First-principles data

At the HISS level, a regular Si-O bond near the interface of orthorhombic Hf0.5Zr0.5O2(100) on amorphous SiO2 (0.6 Å into the amorphous SiO2 from interface 1, total charge 0, reaction: among the atoms of Si-O + NH3, a step that breaks Hf-O, Hf-O and N-H and forms Hf-O and O-H) (remark: one path at one site in one model; not checked against measurements) shows a reaction energy (negative = exothermic) of 2.52 eV.